BP (P-6m2), sheet, 1 layer | rev-vdW-DF2 | average nearest-neighbor distance ⟨dNN⟩ 1.854 Å | vertical height h between the lowest and highest atoms 0.000 Å | a 3.211 Å
NbV3 (Fm-3m) | PBE | K0 177 GPa
1T-titanium(IV) sulfide (P-3m1), neutral copper at an interstitial site (Cu_i), 27-atom cell | r2SCAN (remark: doubtful) | electronic DOS in a window of about ±0.4 eV centered on the Fermi energy 0.217 states/eV per atom
gallium(II) selenide (GaSe) (P6_3/mmc), (11-20) facet, 5.8 Å film | AM05 | electronic DOS in a window of about ±0.4 eV centered on the Fermi energy 0.312 states/eV per atom
ordered Cd0.25Hg0.75S (P-43m) | PBE | average volume per atom 26.8 A^3/atom
Ni6AlBi (P4/mmm), neutral missing bismuth atom (v_Bi), 32-atom cell | PBEsol | mean radial displacement of the defect's first coordination shell (positive outward) -0.111 Å | maximum change in position of a host atom 0.188 Å
NiAg3(111) surface (Pm-3m), 11.3 Å film | WC (remark: doubtful) | electronic DOS in a window of about ±0.2 eV centered on the Fermi energy 0.524 states/eV per atom
nickel monosilicide (NiSi) (Pmmn), platinum substitutional on nickel (Pt_Ni), 1 in 16 | PBEsol | electronic DOS in a window of about ±0.4 eV centered on the Fermi energy 0.274 states/eV per atom